Computed values

Task: estimate the r2SCAN result for a tantalum interstitial in wurtzite AlN (in the q = +5 charge state).
Answer: d_Ta–N (3 nearest N) 1.96 angstrom, Ta–N bond-stretching stiffness for each of the 3 N atoms closest to Ta 15.4 eV/Å², distance from Ta to each of its 4th through 6th closest N neighbors 2.36 angstrom and Ta–N stretching force constant for the 4th to 6th nearest N atoms -1.4 eV/Å²